First-principles data

Task: estimate the HSE06 hybrid DFT result for CaPdAs in Pnma.
Answer: calculated band gap 0.00 eV

Task: estimate the r2SCAN meta-GGA result for orthorhombic Zn₂PtTa₄ (112) in Cmmm, orthorhombic.
Answer: surface energy 2.50 J/m2

Q: What does r2SCAN meta-GGA give for MoCr3C2N2 in Fmm2?
A: The density is 7.26 g/cm³, the energy above competing phases is 224 meV/atom, the cohesive energy is 5.36 eV/atom and the states at Fermi level is 0.42 per eV per atom.

Task: estimate the r2SCAN meta-GGA result for tetragonal HfBa₃O₅ in P4/nmm, tetragonal.
Answer: formation energy -3.14 eV/atom

Q: What does r2SCAN meta-GGA give for rhombohedral Mg₂₂ScNd₆ in R3m, rhombohedral (remark: 4f moments left out)?
A: The net magnetic moment is 0.00 μB/atom.

Task: estimate the r2SCAN meta-GGA result for NiRh3Al5O in P-4m2.
Answer: volume 12.8 Å³/atom

Q: What does r2SCAN meta-GGA give for hexagonal Ir₂CaBa₃O₉ in P6₃/mmc, hexagonal?
A: The net magnetic moment is 0.00 μB/atom.

Q: What does r2SCAN+U give for triclinic Mo₁₁Ta₁₂CuO₄₈ in P1, triclinic?
A: The formation energy is -2.66 eV/atom.

Task: estimate the r2SCAN meta-GGA result for TlSe-type InTlS₂ in I4/mcm, tetragonal.
Answer: shear modulus 13 GPa and Young's modulus 34 GPa

Task: estimate the r2SCAN+rVV10 result for orthorhombic ordered SnSe₀.₅S₀.₅ in Pmc2₁, orthorhombic.
Answer: density 5.58 g/cm³, energy above competing phases 5 meV/atom and cohesive energy 3.67 eV/atom

Q: What does r2SCAN meta-GGA give for SrCa2N2 in P-3m1?
A: The volume is 18.4 Å³/atom.

Q: What does r2SCAN+rVV10 give for orthorhombic InCdAsTe in Pmn2₁, orthorhombic?
A: The density is 5.73 g/cm³, the energy above competing phases is 23 meV/atom and the cohesive energy is 2.80 eV/atom.

Task: estimate the r2SCAN meta-GGA result for O in dilute solid solution in hexagonal W₃Ti₂N₆ in P6₃/mcm, hexagonal.
Answer: heat of solution of O on N's site -1.96 eV, heat of solution of O on N's site at saturation 1.59 eV and change of volume by one atom of O on N's site 0.5 Å³

Q: What does HSE06 hybrid DFT give for CuGaSiTe4 in I-4?
A: The volume is 29.8 Å³/atom.

Task: estimate the r2SCAN+rVV10 result for trigonal ScZn₂Te₄ in P-3m1, trigonal.
Answer: volume 29.4 Å³/atom

Task: estimate the r2SCAN meta-GGA result for rhombohedral Al₂GaGeSiAs₃ in R3m, rhombohedral.
Answer: shear modulus 49 GPa and Young's modulus 122 GPa

Q: What does r2SCAN+rVV10 give for monoclinic ZnLi₁₀GeSi₄Te₄Se₁₂ in C2, monoclinic?
A: The volume is 24.1 Å³/atom.

Task: estimate the r2SCAN meta-GGA result for rhombohedral SnLa₂F₈ in R-3m, rhombohedral.
Answer: shear modulus 31 GPa and Young's modulus 85 GPa

Task: estimate the r2SCAN+rVV10 result for monoclinic InRbTe₂ (11-2) in C2/c, monoclinic.
Answer: surface energy 0.34 J/m2

Q: What does r2SCAN+rVV10 give for cubic BiPtBa (100) in F-43m, cubic (remark: perhaps lowered by a distortion)?
A: The surface energy is 0.40 J/m2.

Task: estimate the r2SCAN meta-GGA result for orthorhombic SnNiLu (201) in Pnma, orthorhombic (spin polarisation off).
Answer: work function 3.78 eV

Task: estimate the the study of doping limits (r2SCAN, against HSE06's band edges) result for rhombohedral ScCsSe₂ in R3m, rhombohedral.
Answer: p-type doping limit above the valence-band top -0.20 eV, n-type doping limit below the conduction-band bottom 0.28 eV and higher doping limit 0.28 eV

Task: estimate the r2SCAN+U result for rhombohedral FeNi₁₂O₁₃ in R-3, rhombohedral.
Answer: shear modulus 101 GPa and Young's modulus 261 GPa

Task: estimate the r2SCAN meta-GGA result for rhombohedral CuTa₁₆Ge₄C₈Se₈ in R3m, rhombohedral.
Answer: formation energy -0.69 eV/atom